Calculated properties

Calculations on a neutral Si vacancy (site 3 of 3) in Co2Ni2Si3Ge5 (#8) (36-atom supercell, referenced to the pure elements) with PET-OMat-S (machine-learned potential) yield a formation energy of 1.35 eV. With r2SCAN+D3(BJ), we obtain for a neutral Ga vacancy (site 5 of 5) in InGa5P3As3 (#156) (36-atom supercell, referenced to the pure elements) (remark: doubtful) a formation energy of 3.80 eV. With DFT (r2SCAN), we obtain for a neutral Cs vacancy in CsLiMgS2 (#119) (25-atom supercell, referenced to the pure elements) a formation energy of 4.15 eV. Calculations on a neutral Ar interstitial in Sr4Pd5Zn3 (P-6m2) (36-atom cell, from the pure elements) with hybrid DFT (HSE06) (remark: doubtful: it includes the strain energy of another functional's geometry) yield a formation energy of 2.93 eV.